Calculations on Mn2V3O8 (C2/m) with DFT (HSE06) yield an energy gap E<sub>g</sub> of the HSE06 starting point for one-shot GW of 2.20 eV.
With DFT (HSE06), we obtain for ScV<sub>2</sub>O<sub>6</sub> (Cm, #8) (start: HSE06) an energy gap E<sub>g</sub> of the HSE06 starting point for one-shot GW of 2.40 eV.
With DFT (HSE06), we obtain for Mn2FeMoO6 (P1) an energy gap E<sub>g</sub> of the HSE06 starting point for one-shot GW of 1.22 eV.
Calculations on ZnVO<sub>3</sub> (C2/c, #15) with DFT (HSE06) yield an energy gap E<sub>g</sub> of the HSE06 starting point for one-shot GW of 1.88 eV.
Calculations on AgVAs2S6 (P1) with DFT (HSE06) yield an energy gap E<sub>g</sub> of the HSE06 starting point for one-shot GW of 1.74 eV.
With DFT (HSE06), we obtain for delafossite CuFeO2 (R-3m) an energy gap E<sub>g</sub> of the HSE06 starting point for one-shot GW of 1.76 eV.
With DFT (HSE06), we obtain for La<sub>4</sub>CoO<sub>8</sub> (Cmmm, #65) an energy gap E<sub>g</sub> of the HSE06 starting point for one-shot GW of 2.40 eV.
Calculations on MgV2O5 (Cmcm) with DFT (HSE06) yield an energy gap E<sub>g</sub> of the HSE06 starting point for one-shot GW of 3.86 eV.
Calculations on AlCrCl6 (C2) with DFT (HSE06) yield an energy gap E<sub>g</sub> of the HSE06 starting point for one-shot GW of 4.08 eV.
With DFT (HSE06), we obtain for CaV<sub>3</sub>O<sub>8</sub> (C2/m, #12) an energy gap E<sub>g</sub> of the HSE06 starting point for one-shot GW of 2.44 eV.
With DFT (HSE06), we obtain for K<sub>2</sub>Fe<sub>4</sub>O<sub>7</sub> (P-31m, #162) an energy gap E<sub>g</sub> of the HSE06 starting point for one-shot GW of 3.27 eV.
With DFT (HSE06), we obtain for PtVO4 (Cmmm) (start: HSE06) an energy gap E<sub>g</sub> of the HSE06 starting point for one-shot GW of 1.31 eV.
Calculations on CuFeO<sub>3</sub> (R-3, #148) with DFT (HSE06) yield an energy gap E<sub>g</sub> of the HSE06 starting point for one-shot GW of 1.71 eV.
Calculations on iron(II) titanate (P-1, #2) with DFT (HSE06) yield an energy gap E<sub>g</sub> of the HSE06 starting point for one-shot GW of 2.54 eV.
With DFT (HSE06), we obtain for InVO<sub>3</sub> (Pnma, #62) an energy gap E<sub>g</sub> of the HSE06 starting point for one-shot GW of 2.01 eV.
Calculations on Mg<sub>2</sub>VO<sub>3</sub> (C2/m, #12) (start: HSE06) with DFT (HSE06) yield an energy gap E<sub>g</sub> of the HSE06 starting point for one-shot GW of 3.37 eV.
Calculations on spinel nickel germanate with DFT (HSE06) yield an energy gap E<sub>g</sub> of the HSE06 starting point for one-shot GW of 3.90 eV.
Calculations on MgMnTi<sub>2</sub>O<sub>6</sub> (R3, #146) with DFT (HSE06) yield an energy gap E<sub>g</sub> of the HSE06 starting point for one-shot GW of 3.50 eV.
Calculations on gamma-nickel orthosilicate with DFT (HSE06) yield an energy gap E<sub>g</sub> of the HSE06 starting point for one-shot GW of 4.94 eV.
Calculations on CuVAs<sub>2</sub>S<sub>6</sub> (P1, #1) with DFT (HSE06) yield an energy gap E<sub>g</sub> of the HSE06 starting point for one-shot GW of 1.75 eV.
With DFT (HSE06), we obtain for 9R-BaMnO3 (R-3m) an energy gap E<sub>g</sub> of the HSE06 starting point for one-shot GW of 3.58 eV.